gaseous WCl5(OtBu)⁻, doublet, anion of: (tert-butoxo)pentachlorotungsten by ωB97X-D3(BJ) → largest Cl-W-O angle 175 degrees
CH₃CHI adsorbed on Ru(0001) in the presence of 1.3 preadsorbed ethylbenzene molecules per nm², 1.59 nm² cell, PhEt: ethylbenzene by optB88-vdW//rev-vdW-DF2 (remark: the same calculation in rev-vdW-DF2 missed its lab check on clean surfaces; an adsorbed state may be short-lived) → formation energy (against CH4(g), HI(g) and H2(g)) 1.92 eV